Simulation summary

According to TASK, an O vacancy with added NH near the interface of SiO2 on the polar faces of 4H-SiC (model 3) (depth 0.8 Å in a-SiO2 from interface 1, on Si-face 4H-SiC (0001)) (remark: one site in one model; shallow levels aren't counted) has a stable charge across the gap of 4H-SiC of 0.00 e.